r²SCAN+rVV10 predicts that one N2 molecule on free-standing pristine graphene (remark: r2SCAN+rVV10 missed its lab check on the few such cases measured; bonds of the sheet break open; the gas bonds to the opening on its way, and may stay there) has a transition-state energy E<sub>TS</sub> for crossing the membrane, relative to the free gas of 7.74 eV and an E<sub>a</sub> for membrane permeation (from the physisorbed state) of 7.87 eV.
HSE06 on r²SCAN+rVV10 geometries gives polar orthorhombic (Pca21) ZrO2 with Y on 6.25% of the cation sites and Cl on 3.12% of the anion sites (stress-free, one quasi-random Zr30Y2O62Cl2 cell, uniform polarization reversal with oxygen crossing the cation planes, through Pbcm) (remark: not checked against measurements) an energy barrier to polarisation reversal, ΔE<sub>b</sub> of 134.1 meV per formula unit.
r²SCAN with HSE06 band edges gives Au on Ta's site in Ta3N5 in Cmcm (on the 8f site with 6 N neighbours at a mean 2.09 Å, with the pure elements as reservoirs) (remark: not checked against measurements) a ΔH<sub>f</sub> (E<sub>F</sub> = E<sub>VBM</sub> + E<sub>g</sub>/2) of 9.43 eV and a most stable charge state with the Fermi level at midgap of 0.00 e.
RPBE//r²SCAN+rVV10 predicts that the etch step (*O)3Si(NH2) + HF(g) + H2O(g) → (*O)2SiF(NH2) + *OH + H2O(g) (HF breaking the Si-O back bond, with H2O as the proton's relay) on α-cristobalite SiO2(101) with 4.9 single silanols per nm² (1.63 nm² cell) (remark: not checked against measurements; a proton is already shared or passed in the adsorbed state; other bonds change too) has a total binding energy of the two coadsorbed reactants relative to the free molecules and surface (negative if bound) of -0.99 eV.
r²SCAN on HSE06 geometries predicts that B on C's site next to Be on Si's site in 4H-SiC in P63mc (4H polytype, charge -2, spin 1/2, on the hexagonal site of Si and the quasi-cubic site of C, about Cs symmetry, nucleus: C with 3 Si at 1.84 Å and 1 Be at 1.85 Å, 3.13 Å from the atom with the most spin) has a spin density integrated over the atom's Voronoi cell of 0.028 electrons.
ωB97X-D3(BJ) predicts that the gas-phase ligand exchange Ru(EtCp)(dmpd) + AlCl3 → Ru(EtCp)Cl + Al(dmpd)Cl2 (dmpd: 2,4-dimethylpentadienyl) has a length of the new ruthenium–chlorine bond in the first reaction product of 2.26 Å, a MBO of the newly formed Ru–Cl bond in product 1 of 0.87, a Hirshfeld charge of Ru in the first product of 0.32 e, a length of the newly formed Al–C bond in the second product of 1.99 Å, a Mayer bond order of the second product's new aluminum–carbon bond of 1.73 and a charge on the aluminum centre in the second product by Hirshfeld partitioning of 0.40 e.
B2GP-PLYP-D3(BJ)//ωB97X-D3(BJ) predicts that the gas-phase ion-pair formation e⁻ + W(NtBu)2(NMe2)2 → W(NtBu)2(NMe2)⁻ + NMe2⁺ (rearranged) + e⁻ (remark: not checked against measurements) has a thermodynamic energy threshold E<sub>thr</sub> at 0 K of 8.46 eV.
r²SCAN-D4//ωB97X-D3(BJ) predicts that the ligand redistribution RuCl2(CO)3(g) + Zn(C2H5)2(g) → Ru(C2H5)Cl(CO)3(g) + Zn(C2H5)Cl(g) (remark: not checked against measurements) has a ΔH<sub>r</sub>(T = 298 K) of -104.9 kJ/mol.
CCSD(T)//ωB97X-D3(BJ) gives the gas-phase dissociative ionization e⁻ + InBr3(NCMe) → InBr3 + MeCN⁺ + 2 e⁻ (NCMe: acetonitrile) (remark: not checked against measurements) a thermodynamic energy threshold E<sub>thr</sub> at 0 K of 13.01 eV.
DFT-HSE06 predicts that a manganese interstitial defect in zinc blende Si<sub>0.5</sub>Ge<sub>0.5</sub> in F-43m (an ordered alloy, charge 0, spin 3/2, about C3v symmetry, nucleus: Si with 4 Ge at 2.40 Å, 4.59 Å from the atom with the most spin, mean of 6 alike) (remark: the ground state is unsure) has a spin density integrated over the atom's Voronoi cell of -0.004 electrons and a s contribution to the site's PAW-sphere spin magnetisation of -0.001 electrons.
r²SCAN+rVV10 gives cluster of 3 Re atoms on Pt(111) (lowest-energy structure found, unreacted with the surface) (remark: this method missed its lab check; the program warned about an electronic state) an E<sub>b</sub> = [n E<sub>adatom</sub>/slab − E<sub>cluster</sub>/slab − (n − 1) E<sub>slab</sub>]/n of 0.84 eV, an E_(N−1) + E<sub>1</sub> − E<sub>N</sub> (adsorbed clusters and isolated adatom) of 1.53 eV, a formation energy per atom relative to the bulk metal of 1.91 eV and an average binding energy per atom of the supported cluster, free-atom reference (positive = bound) of 6.05 eV.
HSE06-D3(BJ)//r²SCAN+rVV10 with a CCSD(T) cluster correction predicts that the etch step (*N)2(*NH)SiCl + HCl(g) + H2O(g) → (*N)2SiCl2···*NH2 + H2O(g) (HCl adding across the Si-N back bond (to *NH), with H2O as the proton's relay) on β-Si3N4(0001) with 6.0 Cl and 6.0 NH per nm² (1.50 nm² cell) (remark: not checked against measurements) has a total binding energy of the two coadsorbed reactants relative to the free molecules and surface (negative if bound) of -0.50 eV and a reaction energy from separated reactants to separated products of 1.87 eV.
PBEsol ΔSCF on r²SCAN geometries gives an added O atom (bonded to 1 Si at 1.58 Å and 1 Ti at 1.84 Å with an angle of 134°; 1.8 Å into the amorphous SiO2 from the electrode's outer plane) at interstitial O (1.8 Å into the amorphous SiO2 from the electrode's outer plane) in a stack of TiN(001)/amorphous SiO<sub>2</sub>/TiN(001) with an excess of 1.7 O atoms nm⁻² (remark: atoms' shifts narrowly missed their lab check; one small model of the interface; the oxide's binding energies are probably too high) an O 1s BE (vs. E<sub>F</sub>, calibrated to one measured line) of 530.59 eV.
transition-state theory on r²SCAN+rVV10 predicts that the reaction Nb-O + H2S → Nb-SH + H-O of one molecule with one Nb-O bond in a-Nb<sub>2</sub>O<sub>5</sub> (one typical bond, r = 2.01 Å, θ(Nb–O–Nb) = 141°, nearest neighbors of attacked Nb: 5 O, of leaving O: 2 Nb) (remark: not checked against measurements; a learned potential made the glass; other bonds change too; may be several orders of magnitude too high; the search is unsure in glasses with a metal; includes the molecule's move from another atom, where it may react more easily; the attacked bond doesn't fully break; no tunnelling or back reaction) has a common logarithm of the rate constant in s⁻¹ at T = 25 °C, given a molecule neighboring the bond of -3.3.
ωB97M-V//ωB97X-D3(BJ) predicts that the gas-phase abstraction Ta(CH3)3Cl2 + NH2 → Ta(CH2)(CH3)2Cl2 + NH3 (remark: this method missed its lab check on transition metals' reaction enthalpies) has a ΔH<sub>r</sub>(T = 298 K) of -40.2 kJ/mol, a Δ<sub>r</sub>G(100 °C, 1 bar) of -45.7 kJ/mol, a Δ<sub>r</sub>G(200 °C, 1 bar) of -47.3 kJ/mol, a Δ<sub>r</sub>G(300 °C, 1 bar) of -48.9 kJ/mol and a Δ<sub>r</sub>G(400 °C, 1 bar) of -50.5 kJ/mol.
r²SCAN ΔSCF predicts that an O atom (neighbours Ga at 1.90 Å (which has 4 O), Ga at 1.95 Å (5 O), In at 2.07 Å (6 O)) in amorphous InGaZnO_x (In/Ga/Zn molar ratio 3/2/1) (defect-free quenched configuration #3) (remark: not checked against measurements; a learned potential made the glass) has an O 1s core-level binding energy shift relative to the O average in the defect-free film of -0.44 eV.
LAK on r²SCAN geometries predicts that an O atom (bonded to 4 In; 3.07 Å from the defect) at interstitial H (charge -1; as H on metal; nearest metals In at 2.0 Å, In at 2.0 Å, Ga at 3.0 Å, Ga at 3.2 Å and In at 3.5 Å) in In-Ga-O in the amorphous phase (In:Ga at. ratio 2:1) (remark: such values missed their lab check; a learned potential made the glass; usually not the lowest form at this charge; includes a lasting rearrangement of the glass) has a ¹⁷O NMR quadrupolar coupling parameter C_Q of 1.92 MHz.
ωB97M-V/C-PCM//B3LYP-D4 predicts that Si-Ge bond oxidation in SiGe (modeled as a SiF<sub>3</sub>-Ge(GeH<sub>3</sub>)<sub>3</sub> cluster) by peracetic acid (PAA) in aqueous solution (reactants plus 3 explicit H2O, etchant conc. 1 M, multistep oxidative route) (remark: this method missed its lab check) has a ΔG of the product complex vs. separated reactants (25 °C) of -429.7 kJ/mol.
DFT-r2SCAN gives an extra Y atom in amorphous SiOCN with 11% H (Fermi level at mid-gap) (remark: not checked against measurements; the glass is a bond-switching model) an energetically favored charge state of 1 e.
DFT-HSE06 predicts that a sodium atom occupying a zinc lattice site in inverse spinel Zn<sub>2</sub>SnO<sub>4</sub> in P4<sub>1</sub>22 (4a site, 6-fold coordinated by O, average neighbour distance 2.12 Å, with elemental reservoirs) (remark: a lower state may be missing; not checked against measurements) has a ΔH<sub>f</sub> (E<sub>F</sub> = E<sub>VBM</sub> + E<sub>g</sub>/2) of 1.28 eV, a most stable charge state with the Fermi level at midgap of -1 e, a defect formation energy at the valence band maximum (q = +1) of 1.94 eV, a defect formation energy at the valence band maximum (q = 0) of 2.40 eV and a defect formation energy at the valence band maximum (q = -1) of 2.93 eV.
DFT-PBEsol gives a single W adatom on Hf(0001) (remark: functionals disagree on its spin) a d<sub>min</sub>(adatom–Hf) at the lowest-energy adsorption site of 2.52 Å, an adatom z coordinate at its ground-state site, with the clean surface's topmost atom at z = 0 of 1.72 Å and an unsigned Hirshfeld spin moment of the adatom in its ground-state adsorption site of 0.26 μ_B.
DFT-r2SCAN gives Cu_i at the 90° P-core Shockley partial in InP in F-43m (Burgers vector 1/6⟨112⟩, line along ⟨110⟩, glide plane (111), core structure: glide set, with the double-period reconstruction, one defect per 16.7 Å of line) (remark: this method missed its lab check in Si; includes the potential of a charged line, which depends on the cell) a binding energy to the dislocation (positive = attractive) for a mid-gap Fermi level, charge state -1 at the core and +1 in the bulk of 0.50 eV and a defect–dislocation binding energy for q = +1, positive for attraction of 0.09 eV.
r²SCAN+rVV10//rev-vdW-DF2 predicts that the reaction Ir(MeCp)(cod)* → Ir(cyclo[C(CH2)CHCHCHCH])(cod)* + H* on Ir(211) precovered with 5.5 H per nm² (1.82 nm² cell, cod: 1,5-cyclooctadiene) (remark: the same calculation in rev-vdW-DF2 missed its lab check on clean surfaces' barriers; the barrier may be far too high, as the path may not begin at the reactant's lowest pose; it binds differently on the clean surface) has a ΔΔE_TS (covered − clean, each vs. gas phase) of 1.60 eV.
DFT-HSE06 gives V_O defect in the interface region of a-La<sub>2</sub>O<sub>3</sub> on a-HfO<sub>2</sub> (depth 2.3 Å from interface 1 into amorphous La<sub>2</sub>O<sub>3</sub>, site bonded to 4 La, E<sub>F</sub> at VBM(a-La<sub>2</sub>O<sub>3</sub>), relative to gas-phase O<sub>2</sub> molecules) (remark: one site in one model; not converged with the cell's size; not checked against measurements) an E<sub>f</sub> (q = -2) of 14.47 eV.